DFT results

hexagonal GeMnNi (P63/mmc) was studied in r²SCAN, where its magnetization M equals 1.2 μ_B/atom.

Ba2SnTiO6 (P4/mmm) (+0.8% biaxial strain in the (001) plane) was studied in rigid-ion Morse (force field), where its volume equals 14 Å^3/atom.

Within PET-MAD-S 1.6 (machine-learned potential), AlAsInSb (Pmm2) ((001) biaxial strain, ε = +1.2%) is found to have a volume of 29 Å^3/atom.

Within r²SCAN+rVV10, Br2Cr (P42/mnm) (P = 3 GPa) is found to have a magnetization M of 1.3 μ_B/atom.